Simulation summary

- the reaction (CH3)2NNH2* → CH3N(CH2)NH2* + H* on Mo(110) precovered with 8.0 Cl per nm², 1.12 nm² cell: RPBE//rev-vdW-DF2 (remark: the barrier may be too high, as the path starts above the reactants' lowest state) apparent activation energy relative to the gas-phase reactant 2.39 eV, transition-state destabilisation relative to the clean surface, both energies referenced to the gas (positive = less stable) 2.37 eV
- the reaction Ru(EtCp)2* → Ru(cyclo[C(CHCH3)CHCHCHCH])(EtCp)* + H* on Ru(0001) precovered with 7.5 CO per nm², 1.59 nm² cell: rev-vdW-DF2 (remark: this method missed its lab check on clean surfaces' barriers; any barrier to entering the layer is left out) apparent activation energy relative to the gas-phase reactant -1.45 eV